Simulation summary

sodium trifluorocuprate in Pnma by DFT-PBEsol (remark: doubtful: it relaxed to a cell whose proportions differ from the given one's by over 8%) → lowest ω_opt(Γ) (< 0 if imaginary) 77.21 cm^-1
In2Al3As5 (010) in Cm, t_film = 6.2 Å by mBEEF → E_vac − E_CBM 4.86 eV
ScGa11Ge6O30 in P1 by DFT (r2SCAN) → Voigt–Reuss–Hill shear modulus 68.74 GPa, VRH Young's modulus 182.3 GPa, ΔE_mix vs. C2/c Sc2GeO5 and C2/c Ga2GeO5 7.837 meV per atom, Poisson's ratio νH in the Hill approximation 0.326, polycrystalline longitudinal sound velocity 7.046 km s⁻¹, vt (polycrystal) 3.582 km s⁻¹
Pb4SnSTe4 in C2/m, neutral vacancy on the Te sublattice (next to 3 Pb and 3 Sn), supercell size: 30 atoms, reference: pure elements by PET-OMat-S (machine-learned potential) → defect formation energy 1.88 eV